monoclinic hafnium oxide, Ir on the Hf site (IrHf), charge -3, atom: Hf with 7 O at 2.06 to 2.32 Å and 1 Ir at 2.66 Å, 2.7 Å from the defect by r2SCAN ΔSCF (remark: such values missed their lab check, which had only other elements; the frozen core may make Hf's shifts 10 to 20% too large) -> core-level Hf 4f binding-energy shift (relative to the perfect crystal) -1.09 eV, initial-state part of the Hf 4f shift (relative to the perfect crystal) -0.80 eV, final-state (screening) part of the Hf 4f shift (relative to the perfect crystal) -0.29 eV
amorphous HfO2/amorphous SiO2 heterostructure, Hf atom (bonded to 6 O at 1.95 to 2.59 Å; 4.6 Å from the defect's centre; 1.7 Å into the amorphous HfO2 from the interface) at interstitial H (charge +1; 1.7 Å into the amorphous SiO2 from the interface) in a stack by r2SCAN ΔSCF on HSE06 geometries (remark: atoms' shifts narrowly missed their lab check; one small model of the interface; the frozen core made Hf's shifts 21% too large in test molecules) -> core-level Hf 4f binding-energy shift (relative to the same atom without the defect) 0.31 eV